Within r2SCAN+rVV10, the etch step (*O)3SiF + HF(g) + H2O(g) → (*O)2SiF2 + *OH + H2O(g) (HF breaking the Si-O back bond, with H2O as the proton's relay) on amorphous SiO2 with an areal fluorine density of 4.1 atoms/nm² (Si center, neighbors before reaction F (1.56 Å), O (1.61 Å), O (1.62 Å) and O (1.64 Å), scission of the 1.64 Å bond, 1.45 nm² cell) (remark: one patch of a glass that a learned potential made; one site of one small amorphous model; the surface is metastable, as it has a lower form) is found to have a barrier ZPE correction (referenced to the adsorbed initial state) of -0.03 eV, a change in zero-point energy from the separated reactants to the transition state of 0.14 eV, a zero-point vibrational energy (ZPVE) correction to the coadsorption energy of the two unreacted molecules of 0.17 eV and a zero-point correction ΔE_ZPE to the energy of reaction from isolated reactants to isolated products of 0.08 eV.
The reaction O-H* + BCl3 → O-BCl2* + HCl (first ligand exchange) on hydroxylated m-HfO2(-111) with 2.3 terminal OH, 2.3 bridging OH and 2.3 H2O per nm² (periodic cell with a 1.31 nm² cross section) was studied in r2SCAN+rVV10 (remark: other bonds change too), where its ZPVE correction to ΔE‡ referenced to the adsorbed reactants equals -0.06 eV, its ZPE(TS) − ZPE(separated reactants) equals -0.04 eV and its ΔZPVE from isolated reactants to isolated products equals -0.09 eV.